First-principles data

formula	symmetry	theory	remark	result	experiment
MgAlInTiN4	P3m1	PET-OMAD-S (machine-learned potential)	-	shear modulus (Hill average) 66.99 GPa; Young's modulus (Hill average) 177.5 GPa; highest zone-centre vibration of the computed cell 672.2 cm⁻¹; energy of mixing from MgIn2TiN4 and MgAl2TiN4 in the P-6m2 structure 20.97 meV/atom; Poisson's ratio (Hill average) 0.325; longitudinal speed of sound in a polycrystal 7.439 km/s	-
ordered Ta₀.₅Nb₀.₅P	Cm	GGA-PBE	-	shear modulus (Hill average) 112.4 GPa; Young's modulus (Hill average) 283.3 GPa; Poisson's ratio (Hill average) 0.260; longitudinal speed of sound in a polycrystal 6.300 km/s; transverse speed of sound in a polycrystal 3.586 km/s; elastic Debye temperature 471.4 K	-
Sc₂AlN₃	C2/m	MACE-MPA-0 (machine-learned potential)	-	shear modulus (Hill average) 144.6 GPa; Young's modulus (Hill average) 354.2 GPa	-
CdSnSb2	R3m	PET-OMat-S (machine-learned potential)	-	shear modulus (Hill average) 10.08 GPa; Young's modulus (Hill average) 27.56 GPa; elastic constant C11 55.31 GPa; elastic constant C12 36.23 GPa; elastic constant C13 20.61 GPa; elastic constant C33 50.64 GPa	-
CaMnZn₂	P4/nmm	MACE-MPA-0 (machine-learned potential)	doubtful: it relaxed to a cell whose proportions differ from the given one's by over 8%	shear modulus (Hill average) 4.53 GPa; Young's modulus (Hill average) 13.08 GPa; elastic constant C11 43.72 GPa; elastic constant C12 40.61 GPa; elastic constant C13 35.97 GPa; elastic constant C33 37.91 GPa	-
SnSiGe₂O₈	C2	MACE-MPA-0 (machine-learned potential)	-	shear modulus (Hill average) 22.22 GPa; Young's modulus (Hill average) 45.80 GPa; highest zone-centre vibration of the computed cell 988.3 cm⁻¹	-
InGa5Al2P6Sb2	Pm	MACE-MPA-0+D3(BJ) (machine-learned potential)	-	shear modulus (Hill average) 28.16 GPa; Young's modulus (Hill average) 74.71 GPa; highest zone-centre vibration of the computed cell 425.1 cm⁻¹; energy of mixing from In3AlP3Sb and Ga3AlP3Sb in the R3m structure 22.63 meV/atom; Poisson's ratio (Hill average) 0.327; Vickers hardness (empirical estimate) 4.252 GPa	-
LaNbN₂Cl₂	R3m	PET-OMat-S+D3(BJ) (machine-learned potential)	-	shear modulus (Hill average) 14.53 GPa; Young's modulus (Hill average) 39.42 GPa; elastic constant C11 99.47 GPa; elastic constant C12 75.57 GPa; elastic constant C13 21.42 GPa; elastic constant C33 44.37 GPa	-
Hf₂TaC₃	Immm	PET-OMAD-S (machine-learned potential)	-	shear modulus (Hill average) 172.5 GPa; Young's modulus (Hill average) 422.9 GPa; Poisson's ratio (Hill average) 0.226; longitudinal speed of sound in a polycrystal 5.997 km/s; transverse speed of sound in a polycrystal 3.568 km/s; elastic Debye temperature 517.7 K	-
BaSr₂Pt₃Sb₃	R32	PET-MAD-S 1.6 (machine-learned potential)	-	shear modulus (Hill average) 20.78 GPa; Young's modulus (Hill average) 56.27 GPa; highest zone-centre vibration of the computed cell 186.2 cm⁻¹; energy of mixing from BaPtSb and SrPtSb in the P-6m2 structure 8.545 meV/atom; Poisson's ratio (Hill average) 0.354; longitudinal speed of sound in a polycrystal 3.331 km/s	-
ordered Ta₀.₅Nb₀.₅N	C2	PET-OMat-S (machine-learned potential)	-	shear modulus (Hill average) 215.0 GPa; Young's modulus (Hill average) 530.5 GPa; highest zone-centre vibration of the computed cell 572.4 cm⁻¹; Poisson's ratio (Hill average) 0.234; longitudinal speed of sound in a polycrystal 7.379 km/s; transverse speed of sound in a polycrystal 4.351 km/s	-
Y₂Sc₃In₃N₈	Pmm2	GGA-PBE	-	shear modulus (Hill average) 104.1 GPa; Young's modulus (Hill average) 259.4 GPa; Poisson's ratio (Hill average) 0.245; longitudinal speed of sound in a polycrystal 7.065 km/s; transverse speed of sound in a polycrystal 4.104 km/s; elastic Debye temperature 577.9 K	-
YInAlGaO₆	R3	MACE-MPA-0 (machine-learned potential)	-	shear modulus (Hill average) 75.75 GPa; Young's modulus (Hill average) 193.1 GPa; elastic constant C11 306.6 GPa; elastic constant C12 140.9 GPa; elastic constant C13 74.23 GPa; elastic constant C33 172.2 GPa	-
MgZnSi₂O₆	R3	GGA-PBE	-	shear modulus (Hill average) 94.46 GPa; Young's modulus (Hill average) 242.0 GPa; highest zone-centre vibration of the computed cell 754.1 cm⁻¹; energy of mixing from ZnSiO3 and MgSiO3 in the R-3 structure -4.627 meV/atom; Poisson's ratio (Hill average) 0.281; longitudinal speed of sound in a polycrystal 8.425 km/s	-
In4AlP4Sb	I-4	MACE-MPA-0 (machine-learned potential)	-	shear modulus (Hill average) 28.99 GPa; Young's modulus (Hill average) 76.10 GPa; elastic constant C11 101.5 GPa; elastic constant C12 47.59 GPa; elastic constant C13 55.35 GPa; elastic constant C33 89.15 GPa	-
CdZnGeO₄	Pmma	MACE-MPA-0 (machine-learned potential)	-	shear modulus (Hill average) 53.15 GPa; Young's modulus (Hill average) 141.5 GPa; highest zone-centre vibration of the computed cell 703.2 cm⁻¹; Poisson's ratio (Hill average) 0.331; longitudinal speed of sound in a polycrystal 5.872 km/s; transverse speed of sound in a polycrystal 2.953 km/s	-
WAlN2	P3m1	SevenNet-0 (machine-learned potential)	-	shear modulus (Hill average) 41.95 GPa; Young's modulus (Hill average) 116.8 GPa; elastic constant C11 220.9 GPa; elastic constant C12 134.2 GPa; elastic constant C13 136.9 GPa; elastic constant C33 438.8 GPa	-
Hf₃CN₂	P3̄m1	PET-OMAD-S (machine-learned potential)	-	shear modulus (Hill average) 164.8 GPa; Young's modulus (Hill average) 405.8 GPa; elastic constant C11 462.6 GPa; elastic constant C12 134.1 GPa; elastic constant C13 161.9 GPa; elastic constant C33 424.9 GPa	-
zinc blende CdSe	F4̄3m	GGA-PBE	-	shear modulus (Hill average) 15.35 GPa; Young's modulus (Hill average) 41.40 GPa; elastic constant C11 57.52 GPa; elastic constant C12 39.69 GPa; elastic constant C44 22.08 GPa; Poisson's ratio (Hill average) 0.349	CdSe (F-43m): Young's modulus = 53 GPa (film, on GaSb (211)B substrate, nanoindentation); CdSe (P63mc): shear modulus = 15 GPa (polycrystal, 298 K), Poisson's ratio = 0.37
TiTaNbC₃	I4mm	PET-MAD-S 1.6 (machine-learned potential)	-	shear modulus (Hill average) 172.1 GPa; Young's modulus (Hill average) 418.1 GPa; elastic constant C11 466.0 GPa; elastic constant C12 195.3 GPa; elastic constant C13 75.02 GPa; elastic constant C33 574.6 GPa	-
CsKPbO₃	P2₁/m	SevenNet-0 (machine-learned potential)	-	shear modulus (Hill average) 10.77 GPa; Young's modulus (Hill average) 28.88 GPa; highest zone-centre vibration of the computed cell 545.0 cm⁻¹; Poisson's ratio (Hill average) 0.341; longitudinal speed of sound in a polycrystal 2.872 km/s; transverse speed of sound in a polycrystal 1.412 km/s	-
CoOs₅	R32	PET-OMat-S (machine-learned potential)	-	shear modulus (Hill average) 193.9 GPa; Young's modulus (Hill average) 490.0 GPa; highest zone-centre vibration of the computed cell 222.2 cm⁻¹; energy of mixing from Os and Co in the P63/mmc structure 47.59 meV/atom; Poisson's ratio (Hill average) 0.264; longitudinal speed of sound in a polycrystal 5.458 km/s	-
PtNiAl2	Pmn21	PET-OMat-S (machine-learned potential)	-	shear modulus (Hill average) 49.02 GPa; Young's modulus (Hill average) 132.4 GPa	-
FeCo₃	Fm3̄m	MEAM (force field)	-	shear modulus (Hill average) 76.81 GPa; Young's modulus (Hill average) 205.8 GPa; energy of mixing from Fe and Co in the Im-3m structure -77.47 meV/atom; Poisson's ratio (Hill average) 0.340	-